Simulation summary

| Compound | Symmetry | Case | Functional | Remark | Result |
|---|---|---|---|---|---|
| Si2N2O | No. 36 | V_Si-O_N, charge -2, spin 1/2, about C1 symmetry, nucleus: Si with 2 O at 1.65 to 1.67 Å and 2 N at 1.66 to 1.75 Å, part of the defect, 1.66 Å from the atom with the most spin | r2SCAN on HSE06 geometries | the isotropic part lacks core polarization | isotropic hyperfine interaction with the ²⁹Si nucleus 23.4 MHz; axial component b of the ²⁹Si hyperfine tensor (A∥ = a + 2b) -2.37 MHz |
| CO adsorbed on amorphous SiO2 with 4.1 Si-CH3 per nm² | - | coverage 0.69 per nm², intact | r2SCAN+rVV10 | one small patch, and a learned potential made the glass | slab deformation energy 0.00 eV; energy cost of distorting the adsorbate from its free geometry to its adsorbed geometry 0.00 eV; adsorbate-surface interaction energy E_int at the adsorbed geometry -0.21 eV; non-local dispersion part of the adsorption energy -0.13 eV; zero-point vibrational energy difference upon adsorption 0.02 eV; highest harmonic vibrational frequency of the adsorbate 2190 cm^-1 |
| gaseous Sn(NMe2)2⁺ | - | doublet, cation of: bis(dimethylamido)tin | ωB97X-D3(BJ) | - | ZPE correction 4.432 eV |
| reaction Co(EtCp)2* → Co(cyclo[C(CHCH3)CHCHCHCH])(EtCp)* + H* on Al/Co-terminated CoAl(110) | - | - | RPBE//rev-vdW-DF2 | - | transition-state energy relative to the gas-phase reactant 0.89 eV |
| amorphous indium gallium zinc oxide with an atomic ratio of In:Ga:Zn = 3:1:2 | - | O atom (bonded to 2 In and 2 Zn; 3.49 Å from the defect) at an O vacancy (charge 0; the missing O was bonded to 1 In, 2 Ga and 1 Zn; nearest metals In at 1.7 Å, Ga at 2.0 Å, Zn at 2.1 Å, Ga at 2.2 Å and In at 3.7 Å) | r²SCAN | such values missed their lab check; a learned potential made the glass; it may ionize in a larger cell | nuclear quadrupole coupling constant C_Q of ¹⁷O -1.73 MHz; electric field gradient asymmetry parameter 0.50 |
| the aqueous oxidation of the Ge-H bond of Ge(SiH3)2F-H (a cluster model of SiGe) by HO2⁻ | - | 3 further explicit waters, etchant at 1 mol/L, multistep oxidation | ωB97M-V/SMD//B3LYP-D4 | this method missed its lab check; no saddle was found, so a constrained structure stands in for it | ΔG of TS1 for Ge-O bond formation at 25 °C with respect to the separate reactants 13.1 kJ mol⁻¹ |
| cadmium selenide (CdSe) | No. 186 | intrinsic I1 fault on the (0001) plane | r²SCAN | not checked against measurements | fault energy per unit area 0.6 mJ/m²; unrelaxed fault energy 0.6 mJ/m² |
| chlorinated m-HfO2(-111) with 9.2 Cl/nm² | - | top Hf atom (originally bonded to 4 O and 3 Cl) carrying 1 DME (DME = 1,2-dimethoxyethane), cell area 1.31 nm² | r2SCAN+rVV10 | includes the strain of a crowded layer | Bader charge of the Hf atom 2.52 e; overall QTAIM (Bader) charge of the ligands 0.13 e; Δz of the Hf atom (positive outward) 4.75 Å; d_min(Hf–surface) 2.52 Å; number of surface bonds retained by the Hf atom 1 |
| free-standing (001) slab of polar orthorhombic (Pca21) HfO2 with 6 cation layers | - | bulk polarization along c, 1×2 supercell (52 Å²) containing 2 Sm in place of Hf in the central layers and 1 O vacancy, with 2 OH⁻ bound to the positive termination and as many H⁺ to the negative | r2SCAN on r2SCAN+rVV10 geometries | not checked against measurements; the doped film is only metastable; sensitive to the arrangement of H; its sign can depend on which middle layer the dopants took | E_vac offset change vs. undoped film (P+ face minus P− face) -1.46 eV |
| *CNH → *CN + *H on RuAl(100) (Al-terminated) | - | - | harmonic transition-state theory on RPBE//rev-vdW-DF2 | a much lower path may exist | 200 °C forward rate constant, log10(k/s⁻¹) 0.9; 300 °C forward rate constant, log10(k/s⁻¹) 3.2; 400 °C forward rate constant, log10(k/s⁻¹) 4.8; log10 kb (s⁻¹ per site, unit coverages) at 300 °C -4.9 |
| two-atom system of uncharged Si and Tc in free space | - | μ < 0 if Tc is δ−, lowest-energy electronic solution found | scalar-relativistic r2SCAN | - | dipole moment at a separation of 0.2 Å 0.81 D; dipole moment at a separation of 0.25 Å -0.11 D; dipole moment at a separation of 0.3 Å -0.89 D; dipole moment at a separation of 0.35 Å -1.56 D; dipole moment at a separation of 0.4 Å -1.22 D; dipole moment at a separation of 0.45 Å 0.64 D |
| individual Mo atom on a substrate-free, vacancy-free h-BN single layer | - | - | RPBE on r2SCAN+rVV10 geometries | not checked against measurements; assumes that the spin changes freely | energy barrier for passing through the monolayer from the landing site 4.94 eV |
| molybdenum carbide (MoC) | No. 187 | - | r²SCAN | - | clamped-ion bulk modulus under uniform strain 364 GPa |
| free-standing graphene with a single C vacancy | - | periodically repeated sheet, 71 atoms in the repeat unit | r2SCAN+rVV10 | - | work function 4.51 eV |
| gas-phase dissociation Ir(MeCp)(C2H4)2 → Ir(MeCp)(C2H4) + C2H4 | - | - | PBE0-D3(BJ)//ωB97X-D3(BJ) | not checked against measurements | bond dissociation energy D_0 2.17 eV |
| gallium-doped Si3Ge (P-4m2) containing 7.5×10²⁰ cm⁻³ of substitutional Ga_Si (2.08% of that sublattice) | - | ordered alloy, periodic array of neutral dopants, site beside 2 Si and 2 Ge, at the undoped r2SCAN lattice, site symmetry mm2, no spin-orbit coupling | LAK on r2SCAN geometries | not checked against measurements; another form is close in energy, and other methods may prefer it | penetration of the Fermi level into the valence band of the impurity-free host with as many holes in a uniform negative background 0.278 eV |